Calculated properties

* amorphous InGaZnO4 (cooled at 270 K/ps), H atom (neighbours Ga at 1.80 Å (which has 4 O), In at 1.96 Å (4 O); nearest O at 2.54 and 2.65 Å) at an O vacancy holding one H (charge +1; as H on metal; the missing O was bonded to 1 In, 1 Ga and 1 Zn; nearest metals Ga at 2.0 Å, In at 2.1 Å, Zn at 2.7 Å, In at 3.1 Å and Ga at 3.4 Å): LAK on r2SCAN geometries (remark: such values missed their lab check, which had only other elements; a learned potential made the glass) quadrupolar coupling C_Q(²H) 0.060 MHz, η (EFG) 0.16